First-principles data

monoclinic HfO2 (P21/c), Ta on Hf's site next to interstitial N, charge -3, spin 1/2, about C1 symmetry, nucleus: Hf with 7 O at 2.06 to 2.20 Å, 3.38 Å from the atom with the most spin by PBEsol on HSE06 geometries → N↑ − N↓ in the atom's Voronoi cell 0.024 electrons